Computed values

Calculations on Ru2In2Ga (space group P4/mbm, no. 127) with r²SCAN yield a states at the Fermi level per eV per atom of its element (Ru 4d) of 0.85, a states at the Fermi level per eV per atom of its element (In 5s) of 0.013, a states at the Fermi level per eV per atom of its element (In 5p) of 0.15, a states at the Fermi level per eV per atom of its element (Ga 4s) of 0.004 and a states at the Fermi level per eV per atom of its element (Ga 4p) of 0.066.